First-principles data

At the r²SCAN level, C_Si at the perfect screw dislocation in Si (silicon) (Fd3̄m) (Burgers vector 1/2⟨110⟩, line along ⟨110⟩, core structure: glide set, reconstructed with a double period, one defect per 15.4 Å of line) (remark: this method missed its lab check) shows a dislocation binding energy for a Fermi level 0.21 eV above the valence band maximum, positive if attractive of 0.28 eV and a dislocation binding energy for a Fermi level 0.57 eV above the valence band maximum, positive if attractive of 0.28 eV.